r2SCAN+rVV10 run on amorphous SiO2 with 4.1 Si-CH3 per nm², inhibitor layer of aniline (bound by aniline → C6H6N* + H*, opening a bond of the surface), 1.45 nm² cell, 0.7 molecules per nm² (remark: one patch of a glass that a learned potential made; sensitive to the site; the slab may have a lower form; this layer may not form) finished: mean surface-adsorbate N-Si bond length = 1.72 Å, mean fragment charge (Bader) for the largest adsorbed piece of a molecule = -0.81 e, Δμz of the cell relative to the uninhibited surface, with z along the outward normal and positive meaning positive end outward = -0.14 e Å
r2SCAN+rVV10 run on amorphous Si3N4 with 4.3×10¹⁴ cm⁻² NH2 and 4.3×10¹⁴ cm⁻² NH, full inhibitor layer of 1,2,4-triazole (bound by triazole + NH2* → C2H2N3* + NH3), lateral cell area 1.16 nm², 3.4 molecules per square nanometre (remark: one patch of a glass that a learned potential made; the slab has a lower form; this layer may not form) finished: mean surface-adsorbate N-Si bond length = 1.78 Å, mean fragment charge (Bader) for the largest adsorbed piece of a molecule = -0.82 e, Δμz of the cell relative to the uninhibited surface, with z along the outward normal and positive meaning positive end outward = -1.38 e Å